Crystal, Method, E_binding [eV], Memory window (MW) [V], log10 of the retention time in seconds, log10 erase time (s)
"threefold vacancy beside Sn in HfO2, 5 nm on 2.6 nm of SiO2", "VASP (HSE06 single points, Freysoldt)", 0.390, 1.92, 0.804, -1.47